{"formula": "α-cristobalite SiO2(101) with 4.9 single silanols per nm²", "case": "band of the C-C stretch of CH2 bonded to two C (mixed with the bend of CH bonded to two C and Ir; the 4th highest in wavenumber of 4 such; one mode per cell) at the reacting site after the step O-H* + Ir(EtCp)(cod) → O-Ir(cod)* + EtCpH (cod = 1,5-cyclooctadiene), 1.6 nm² cell", "xc": "rev-vdW-DF2", "remark": "the product may have lower forms", "mean internuclear distance r of the bonds taking part in the stretch [Å]": 1.526}